First-principles data

When LiNbO3 (R3c) is measured, the density is 4.644 g/cm³ (single crystal, congruent composition). Within HSE, LiNbO3 in P4mm is found to have a unit-cell parameter a of 3.884 Å, a cell length c of 4.118 Å, a calculated density of 3.952 g/cm³ and a mean nearest-neighbor separation of 1.910 Å.

Within GGA-PBEsol, InGa2BSb3P in Cm (+1% biaxial strain in the (010) plane) is found to have a strain energy of 1.791 meV atom⁻¹ and an average in-plane stress (tensile positive) of 1.084 GPa.

MgGa₂Se₄ in P4̄2m was studied in PBEsol+D3(BJ)-ATM, where its volume per atom equals 23.9 A^3/atom.

ZnSiAsSb in Cc was studied in r2SCAN+SOC (remark: doubtful: it includes the strain energy of another functional's geometry), where its heat of formation equals -0.13 eV atom⁻¹.

In₂Se₅S in P1 was studied in r2SCAN+D3(BJ) (remark: without LO-TO splitting), where its highest-frequency Γ mode without LO–TO splitting equals 298 1/cm.

Sc3ZnN in Pm-3m was studied in r²SCAN, where its calculated density equals 4.214 g/cm³, its mean nearest-neighbor separation equals 2.375 Å, its unit-cell parameter a equals 4.387 Å and its average N-site bond length (6 nearest neighbors) equals 2.194 Å.

Within HSE, Al4P3Sb in Amm2 (-1% uniaxial strain along [100]) is found to have a calculated VBM–CBM gap of 0.84 eV.

Within r2SCAN+rVV10, HgIn2Se2Te2 in C2 is found to have an average electron effective mass of 0.10 mₑ.